First-principles data

Within RPBE//rev-vdW-DF2, cyclo-CCCHCHCHCH adsorbed on Ir(100) (remark: the same calculation in rev-vdW-DF2 missed its lab check) is found to have a formation energy w.r.t. CH₄(g) + H₂(g) of 6.88 eV.